First-principles data

We ran DFT (PBEsol) on the band of the Si-O stretch of O bonded to Hf and Si (mixed with the Hf-O stretch of O bonded to Hf and Si; one mode per cell) at the reacting site before the step O-HfCl3* + glycol → O-HfCl2(OCH2CH2OH)* + HCl (earlier: HfCl4 binds at O-H and loses Cl as HCl) on α-cristobalite SiO2(101) with 4.9 single silanols per nm² (1.6 nm² cell) (remark: not checked against measurements; rough, from few k-points) and found that its infrared intensity (per cell, summed over both in-plane directions) is 230 km/mol.